Task: estimate the DFT (PBE) result for SrBi3 intermetallic [Pm-3n].
Answer: mass per unit volume 8.81 g/cm^3, E_compound − E_competing phases 180 meV per atom, atomisation energy per atom 2.57 eV per atom and density of states at the Fermi level 0.63 per eV per atom

Task: estimate the r2SCAN with independent particles and HSE06's gap, where absorption reaches 1 per μm result for MgMoO4 (magnesium molybdenum oxide) [P-421m] (gap: HSE06, wavelength: 589, thickness: 500).
Answer: E(α = 1 μm⁻¹) 3.51 eV

Task: estimate the r2SCAN meta-GGA result for LiRuSn4 intermetallic [I4/mcm].
Answer: net spin moment 0.0 μ_B/atom

Q: What does r2SCAN meta-GGA give for ordered Na1.5Li2.5SiO4 [Cc] (remark: without LO-TO splitting)?
A: The maximum zone-center phonon frequency (no LO-TO splitting) is 989 cm-1.